Computed values

When the etch step (*O)SiF3 + HF(g) + NH3(g) → *OH + NH3(g) + SiF4(g) (HF breaking the last Si-O back bond, with NH3 as the proton's relay; once the site has reacted with 2 HF) on amorphous SiO2 with an OH coverage of 4.1 nm⁻² (1.45 nm² cell, Si site starting with 1.57, 1.57 and 1.57 Å bonds to F and one 1.59 Å bond to O) is calculated with r2SCAN+rVV10 (remark: not checked against measurements; one patch of a glass that a learned potential made; one site of one small amorphous model; the surface is metastable, as it has a lower form), the desorption energy of both gaseous products is 1.03 eV.